First-principles data

amorphous Ti88Mg12 oxide
functional: r2SCAN with HSE06's shift
remark: a learned potential made the glass
calculated Tauc gap: 4.07 eV
refractive index at a wavelength of 633 nm: 2.361